Calculated properties

Compound; Symmetry; Functional; Result
BaPtSn3; I4mm, #107; PET-OMat-S (machine-learned potential); mean atomic volume 28 A^3/atom
Ga5AlSb6; Pmm2, #25; HSE06; computed direct gap Eg,dir 0.958 eV